CoSi2(111) (bare, Si-Co-Si termination), Ti atom (bonded to 4 N, and to Co of the surface) of intact adsorbed Ti(NMe2)4, coverage 0.91 per nm²
functional: r2SCAN on r2SCAN+rVV10 geometries
net Bader charge of the titanium atom in the ground state: 1.83 e
net Bader charge of the core-ionized titanium atom, core-hole charge included: 1.45 e
Bader electrons gained by the adsorbate upon core-hole creation (overestimates the charge transfer): 1.18

gaseous AsCl2(SMe)⁻, doublet, anion of: dichloro(methanethiolato)arsine
functional: ωB97X-D3(BJ)
max. Hirshfeld spin on any one Cl atom: 0.05
Hirshfeld spin population on the methanethiolato ligand: 0.15

AuCu3-type LuGa3, (111) top surface, current in that plane and perpendicular to [10-1], single crystal with fully diffuse surfaces
functional: r2SCAN + a Boltzmann size-effect model
remark: not checked against measurements; its bulk resistivity comes from a calculation that missed its lab check
thin-film resistivity at 295 K and 5 nm thickness: 20.1 μΩ cm
thin-film resistivity at 295 K and 10 nm thickness: 16.5 μΩ cm
thin-film resistivity at 295 K and 20 nm thickness: 14.5 μΩ cm

free-standing HfO2 slab (parent phase: polar orthorhombic Pca21, orientation: (001), cation layers: 6), polar axis c, 1×2 cell, with 2 × (OH⁻ added on the positive face and H⁺ added on the negative face), doped with 1 La for Hf and 1 F for O per 52 Å² cell, dopants in the outermost cation layer at the polarization's negative face
functional: r2SCAN+rVV10
remark: not checked against measurements; sensitive to the arrangement of H; the k-mesh can miss a band edge
ionization energy at the positive polar face: 6.90 eV
IP (P⁻ surface): 5.59 eV
electron affinity (positive polarization face): 2.54 eV
E_ea (negatively polarised face): 1.23 eV
calculated band-gap energy (counting any surface states): 4.4 eV

dissociation of adsorbed BHCl2 into adsorbed BCl2 and H on Mo(111)
functional: harmonic transition-state theory on rev-vdW-DF2
remark: this method missed its lab check on barriers; further bonds break past the saddle
log10 of the forward rate constant in s⁻¹ at 200 °C: 6.3
log10 of the forward rate constant in s⁻¹ at 300 °C: 7.5
log10 of the forward rate constant in s⁻¹ at 400 °C: 8.3
base-10 logarithm of the per-site reverse rate constant in s⁻¹ at 300 °C and unit coverages: 9.8
log10 of the reactive sticking coefficient at 300 °C: 0.0

SiO2(101) (α-cristobalite, 4.9 single silanols/nm²), band of the bend of OH bonded to Si (the 2nd highest in wavenumber of 3 such; one mode per cell) at the reacting site after the step O-H* + Mo(NtBu)2(NMe2)2 → O-Mo(NtBu)2(NMe2)* + HNMe2, 1.6 nm² cell
functional: DFT-PBEsol
remark: not checked against measurements; the product may have lower forms
infrared intensity I_⊥ (per cell, field perpendicular to the surface plane): 90 km/mol

indium gallium zinc oxide (R3m, No. 160), In-site Co (Co(In)), ordered model, neutral, 1e20 defects/cm³, averaged over directions
functional: PBEsol (partly with r2SCAN force constants) + T-matrix and Boltzmann transport
remark: the same calculation in r2SCAN missed its lab check; the real, disordered material conducts heat much less well
lattice thermal conductivity κ_L at 200 K: 36.1 W m⁻¹ K⁻¹
lattice thermal conductivity κ_L at 400 K: 15.3 W m⁻¹ K⁻¹
lattice thermal conductivity κ_L at 600 K: 9.63 W m⁻¹ K⁻¹

free-standing Hf0.5Zr0.5O2 slab (parent phase: polar orthorhombic Pca21, orientation: (100), cation layers: 6), polar axis c, Hf and Zr in alternate planes, with 2 × (O replaced by 2 F) on each face per 26 Å² cell
functional: r2SCAN+rVV10
remark: not checked against measurements
(d_1,2 − d_bulk)/d_bulk for cation planes numbered from the +P face: 0.8 %
(d_2,3 − d_bulk)/d_bulk for cation planes numbered from the +P face: 0.0 %
(d_3,4 − d_bulk)/d_bulk for cation planes numbered from the +P face: 0.0 %
(d_4,5 − d_bulk)/d_bulk for cation planes numbered from the +P face: 0.0 %
(d_5,6 − d_bulk)/d_bulk for cation planes numbered from the +P face: 1.1 %